At the DFT (r2SCAN) level, CsTlCl3 (Fm-3m) shows a volume of 34.8 Å³/atom.
At the PW91 level, tetragonal PbSiGe₂ (P4̄m2, tetragonal) shows a calculated band gap E_g of 0.00 eV.
According to DFT (LDA), trigonal AuIn (P3m1, trigonal) has a near-Fermi-level density of states (DOS, window half-width ≈ 0.4 eV) of 0.344 states/eV per atom.
At the MACE-MPA-0 (machine-learned potential) level, monoclinic WC₃O₈ (C2, monoclinic) (under an applied pressure of 8 GPa) shows a volume of 9.1 Å³/atom.
According to DFT (PBEsol), orthorhombic ordered Mg₀.₅Zn₀.₅O (Fmm2, orthorhombic) has a volume of 11.9 Å³/atom.
According to DFT (LDA), rhombohedral GeBi₂Te₄ (R3̄m, rhombohedral) has a hole effective mass (harmonic mean over directions) of 0.108 m_0, a Hill shear modulus of 27.41 GPa, a VRH-averaged elastic modulus E of 67.24 GPa, an elastic stiffness constant C11 of 87.76 GPa and an elastic stiffness constant C12 of 19.66 GPa.
At the PBE+U level, Na3NiP2O8 (C2/c) shows a highest spin magnetic moment among all atomic sites of 1.780 μB.
According to DFT (r2SCAN), CdPbSeTe (P3m1) has a calculated band gap E_g of 1.00 eV.
According to r²SCAN+rVV10, monoclinic RuO₄ (C2/c, monoclinic) has a calculated band gap E_g of 2.57 eV.
According to DFT (PBE), monoclinic ordered TiW₀.₅Mo₀.₅C₂ (C2/m, monoclinic) ((001)-plane biaxial strain: +3%, cell clamped out of plane) has a near-Fermi-level density of states (DOS, window half-width ≈ 0.2 eV) of 0.354 states/eV per atom, a strain energy E_s of 39.40 meV atom⁻¹ and an average in-plane normal stress (+ tensile, − compressive) of 19.16 GPa.
According to DFT (PBE), tetragonal ordered Hf₀.₅Zr₀.₅GeO₄ (I4̄, tetragonal) (ε_biax = -1.5% in the (001) plane) has an average in-plane normal stress (+ tensile, − compressive) of -7.127 GPa.
According to PET-OMat-S (machine-learned potential), trigonal RuCoNiSi₆ (P3m1, trigonal) (+1% uniaxial deformation along [112̄0]) has a volume of 13.8 Å³/atom.
At the DFT (PBE) level, rhombohedral ordered Na₀.₅Li₀.₅NbO₃ (R3, rhombohedral) (ε_biax = -0.5% in the (101̄0) plane) shows a lattice constant c of 13.93 Å, a theoretical density of 4.432 g/cm³, an avg. NN distance r_NN of 1.957 Å, a minimum distance from Li to its nearest neighbors of 2.180 Å, a first-shell Li bond distance (max.) of 2.283 Å and a perpendicular strain ε_⊥ along the (101̄0) normal of 0.337 %.
According to PBE+D3(BJ), AlB2As3 (Amm2) has a volume of 19.8 Å³/atom.
According to DFT (PBEsol), tetragonal TaNbS₅ (I4mm, tetragonal) (under an applied pressure of 1 GPa) has a near-Fermi-level density of states (DOS, window half-width ≈ 0.2 eV) of 0.426 states/eV per atom.
According to DFT (PBEsol), Ga4NPAs2 (Amm2) (Imm2 order with 50% unlike pairs) has a volume of 18.9 Å³/atom.